Simulation summary

Formula  Space group  Case  Theory  Remark  Result
hexagonal rhenium diboride  P6₃/mmc  monocrystalline with (0001) top facet, current flow in the plane of that facet and normal to [11-20], zero surface specularity  r²SCAN + a Boltzmann size-effect model  not checked against measurements; its bulk resistivity comes from a calculation that missed its lab check  square-wire resistivity at 295 K and 5 nm linewidth 37.6 μΩ-cm; square-wire resistivity at 295 K and 10 nm linewidth 26.0 μΩ-cm; square-wire resistivity at 295 K and 20 nm linewidth 19.5 μΩ-cm
hexagonal close-packed zinc metal  -  single-crystalline, (11-20) top surface, I ∥ [1-100], specularity parameter p = 0 at all surfaces  r²SCAN + a Boltzmann size-effect model  not checked against measurements  square-wire resistivity at 295 K and 5 nm linewidth 29.8 μΩ-cm; square-wire resistivity at 295 K and 10 nm linewidth 17.9 μΩ-cm; square-wire resistivity at 295 K and 20 nm linewidth 12.0 μΩ-cm
B1 Pd2  Pnnm  monocrystalline, zero surface specularity, mean over crystallographic orientations  PBEsol + a Boltzmann size-effect model  not checked against measurements; its bulk resistivity comes from a calculation that missed its lab check  square-wire resistivity at 295 K and 5 nm linewidth 44.0 μΩ-cm; square-wire resistivity at 295 K and 10 nm linewidth 28.4 μΩ-cm; square-wire resistivity at 295 K and 20 nm linewidth 20.5 μΩ-cm; square-wire resistivity at 295 K and 50 nm linewidth 16.0 μΩ-cm
Al3 Pt2  P-3m1  monocrystalline with (0001) top facet, current flow in the plane of that facet and normal to [11-20], zero surface specularity  r²SCAN + a Boltzmann size-effect model  not checked against measurements; its bulk resistivity comes from a calculation that missed its lab check  square-wire resistivity at 295 K and 5 nm linewidth 30.3 μΩ-cm; square-wire resistivity at 295 K and 10 nm linewidth 17.8 μΩ-cm; square-wire resistivity at 295 K and 20 nm linewidth 11.3 μΩ-cm
AuGa2  Fm-3m  averaged over orientations, single crystal with fully diffuse surfaces  RPBE + a Boltzmann size-effect model  not checked against measurements; its bulk resistivity comes from a calculation that missed its lab check  square-wire resistivity at 295 K and 5 nm linewidth 32.6 μΩ-cm; square-wire resistivity at 295 K and 10 nm linewidth 22.0 μΩ-cm; square-wire resistivity at 295 K and 20 nm linewidth 16.6 μΩ-cm; square-wire resistivity at 295 K and 50 nm linewidth 13.6 μΩ-cm
ZrNi2Si2  I4/mmm  (100) top surface, current along [010], single crystal with fully diffuse surfaces  r²SCAN + a Boltzmann size-effect model  not checked against measurements; its bulk resistivity comes from a calculation that missed its lab check  square-wire resistivity at 295 K and 5 nm linewidth 44.5 μΩ-cm; square-wire resistivity at 295 K and 10 nm linewidth 29.7 μΩ-cm; square-wire resistivity at 295 K and 20 nm linewidth 22.3 μΩ-cm
hcp elemental lead  -  monocrystalline with (10-11) top facet, current flow in the plane of that facet and normal to [-12-10], zero surface specularity  r²SCAN + a Boltzmann size-effect model  not checked against measurements; the phonons aren't converged; the lattice has imaginary phonons at 295 K in one or more functionals  square-wire resistivity at 295 K and 5 nm linewidth 41.9 μΩ-cm; square-wire resistivity at 295 K and 10 nm linewidth 33.2 μΩ-cm; square-wire resistivity at 295 K and 20 nm linewidth 29.1 μΩ-cm
Ta2Si  I4/mcm  (110) top surface, current in that plane and perpendicular to [001], single crystal with fully diffuse surfaces  r²SCAN + a Boltzmann size-effect model  not checked against measurements; its bulk resistivity comes from a calculation that missed its lab check  square-wire resistivity at 295 K and 5 nm linewidth 82.7 μΩ-cm; square-wire resistivity at 295 K and 10 nm linewidth 61.7 μΩ-cm; square-wire resistivity at 295 K and 20 nm linewidth 51.7 μΩ-cm
Ta2AlC MAX phase  P63/mmc  (11-20) top surface, current along [1-100], single crystal with fully diffuse surfaces  r²SCAN + a Boltzmann size-effect model  not checked against measurements; its bulk resistivity comes from a calculation that missed its lab check  square-wire resistivity at 295 K and 5 nm linewidth 26.9 μΩ-cm; square-wire resistivity at 295 K and 10 nm linewidth 18.2 μΩ-cm; square-wire resistivity at 295 K and 20 nm linewidth 13.7 μΩ-cm
Au1 In1 Li2  F-43m  monocrystalline, zero surface specularity, mean over crystallographic orientations  r²SCAN with spin–orbit coupling + a Boltzmann size-effect model  not checked against measurements; its bulk resistivity comes from a calculation that missed its lab check  square-wire resistivity at 295 K and 5 nm linewidth 28.7 μΩ-cm; square-wire resistivity at 295 K and 10 nm linewidth 18.9 μΩ-cm; square-wire resistivity at 295 K and 20 nm linewidth 13.9 μΩ-cm; square-wire resistivity at 295 K and 50 nm linewidth 11.1 μΩ-cm
Cu4 In1 Mg1  F-43m  monocrystalline with (110) top facet, current flow in the plane of that facet and normal to [1-10], zero surface specularity  r²SCAN + a Boltzmann size-effect model  not checked against measurements; its bulk resistivity comes from a calculation that missed its lab check  square-wire resistivity at 295 K and 5 nm linewidth 28.1 μΩ-cm; square-wire resistivity at 295 K and 10 nm linewidth 18.4 μΩ-cm; square-wire resistivity at 295 K and 20 nm linewidth 13.5 μΩ-cm
hexagonal Ni₃Sn  -  single-crystalline, (11-20) top surface, I ∥ [0001], specularity parameter p = 0 at all surfaces  r²SCAN + a Boltzmann size-effect model  not checked against measurements; its bulk resistivity comes from a calculation that missed its lab check  square-wire resistivity at 295 K and 5 nm linewidth 17.8 μΩ-cm; square-wire resistivity at 295 K and 10 nm linewidth 12.4 μΩ-cm; square-wire resistivity at 295 K and 20 nm linewidth 9.63 μΩ-cm
Al1 Mg1 Si1  Pnma  single-crystalline, (111) top surface, I ∥ [1-10], specularity parameter p = 0 at all surfaces  r²SCAN + a Boltzmann size-effect model  not checked against measurements; its bulk resistivity comes from a calculation that missed its lab check  square-wire resistivity at 295 K and 5 nm linewidth 109 μΩ-cm; square-wire resistivity at 295 K and 10 nm linewidth 68.6 μΩ-cm; square-wire resistivity at 295 K and 20 nm linewidth 47.9 μΩ-cm
CrB-type vanadium monoboride  Cmcm  single-crystalline, (110) top surface, I ∥ [001], specularity parameter p = 0 at all surfaces  r²SCAN + a Boltzmann size-effect model  not checked against measurements; its bulk resistivity comes from a calculation that missed its lab check  square-wire resistivity at 295 K and 5 nm linewidth 31.3 μΩ-cm; square-wire resistivity at 295 K and 10 nm linewidth 20.2 μΩ-cm; square-wire resistivity at 295 K and 20 nm linewidth 14.4 μΩ-cm
In1 Ru1 Sc2  P4/mmm  monocrystalline with (001) top facet, current flow in the plane of that facet and normal to [100], zero surface specularity  r²SCAN + a Boltzmann size-effect model  not checked against measurements; its bulk resistivity comes from a calculation that missed its lab check  square-wire resistivity at 295 K and 5 nm linewidth 36.8 μΩ-cm; square-wire resistivity at 295 K and 10 nm linewidth 28.3 μΩ-cm; square-wire resistivity at 295 K and 20 nm linewidth 23.4 μΩ-cm
Ru1 Sb1  Pnma  monocrystalline, zero surface specularity, mean over crystallographic orientations  PBEsol + a Boltzmann size-effect model  not checked against measurements; its bulk resistivity comes from a calculation that missed its lab check  square-wire resistivity at 295 K and 5 nm linewidth 99.5 μΩ-cm; square-wire resistivity at 295 K and 10 nm linewidth 85.6 μΩ-cm; square-wire resistivity at 295 K and 20 nm linewidth 79.0 μΩ-cm; square-wire resistivity at 295 K and 50 nm linewidth 75.2 μΩ-cm
S-phase Al₂CuMg  -  monocrystalline with (110) top facet, current flow in the plane of that facet and normal to [1-10], zero surface specularity  r²SCAN + a Boltzmann size-effect model  not checked against measurements; its bulk resistivity comes from a calculation that missed its lab check  square-wire resistivity at 295 K and 5 nm linewidth 20.3 μΩ-cm; square-wire resistivity at 295 K and 10 nm linewidth 13.0 μΩ-cm; square-wire resistivity at 295 K and 20 nm linewidth 9.18 μΩ-cm
Ag2 Si2 Sr1  I4/mmm  single-crystalline, (110) top surface, I ∥ [1-11], specularity parameter p = 0 at all surfaces  r²SCAN + a Boltzmann size-effect model  not checked against measurements; its bulk resistivity comes from a calculation that missed its lab check  square-wire resistivity at 295 K and 5 nm linewidth 32.8 μΩ-cm; square-wire resistivity at 295 K and 10 nm linewidth 20.8 μΩ-cm; square-wire resistivity at 295 K and 20 nm linewidth 14.6 μΩ-cm
LiCu2Ge  Fm-3m  averaged over orientations, single crystal with fully diffuse surfaces  r²SCAN + a Boltzmann size-effect model  not checked against measurements; its bulk resistivity comes from a calculation that missed its lab check  square-wire resistivity at 295 K and 5 nm linewidth 25.3 μΩ-cm; square-wire resistivity at 295 K and 10 nm linewidth 16.2 μΩ-cm; square-wire resistivity at 295 K and 20 nm linewidth 11.5 μΩ-cm; square-wire resistivity at 295 K and 50 nm linewidth 8.75 μΩ-cm
MnP-type nickel monosilicide  Pnma  monocrystalline with (111) top facet, current flow in the plane of that facet and normal to [1-10], zero surface specularity  r²SCAN + a Boltzmann size-effect model  not checked against measurements; its bulk resistivity comes from a calculation that missed its lab check  square-wire resistivity at 295 K and 5 nm linewidth 37.6 μΩ-cm; square-wire resistivity at 295 K and 10 nm linewidth 23.2 μΩ-cm; square-wire resistivity at 295 K and 20 nm linewidth 16.0 μΩ-cm
Sc3MgRu2  P4/mmm  (110) top surface, current in that plane and perpendicular to [1-10], single crystal with fully diffuse surfaces  r²SCAN + a Boltzmann size-effect model  not checked against measurements; its bulk resistivity comes from a calculation that missed its lab check  square-wire resistivity at 295 K and 5 nm linewidth 19.9 μΩ-cm; square-wire resistivity at 295 K and 10 nm linewidth 15.4 μΩ-cm; square-wire resistivity at 295 K and 20 nm linewidth 12.9 μΩ-cm